First-principles data

At the rev-vdW-DF2 level, solid Fe(C17H29)(C17H23) (C17H29 has SMILES CC(C)(C)c1cc(C(C)(C)C)[c-](C(C)(C)C)c1, C17H23 has SMILES CC(C)(C)c1c[c-](C(C)(C)C)c2ccccc12) (molecular solid, P21/c, 4 f.u. per primitive cell) shows an average Fe–C bond length of 2.088 Å, a closest intermolecular H···H contact of 2.04 Å, a closest intermolecular C···H contact of 2.76 Å and a closest intermolecular C···C contact of 3.54 Å. At the PBE0-D3(BJ)//ωB97X-D3(BJ) level, the gas-phase reaction of the precursor Rh(hfac)(CO) with the co-reactant HI, giving RhH(hfac)I(CO) by oxidative addition (hfac: hexafluoroacetylacetonate) (remark: the same calculation in ωB97M-V missed its lab check on transition metals' reaction enthalpies) shows a ΔH of reaction at 298 K of -156.6 kJ mol⁻¹. At the RPBE//rev-vdW-DF2 level, the reaction HCOOH* → HCO* + OH* on Ru(0001) precovered with 2.9 tmm per nm² (1.02 nm² cell, tmm: trimethylenemethane) (remark: an adsorbed state may be short-lived) shows a reverse activation energy relative to the separately adsorbed products of 0.38 eV. According to RPBE at r2SCAN's lattice, the Ba-S pair (Ba_Hf–S_O) in monoclinic hafnium dioxide (P21/c) (charge state +4, 3-fold coordinated O site, C1 symmetry) has a mean S–O distance (defect S to 3 O neighbours) of 1.571 Å.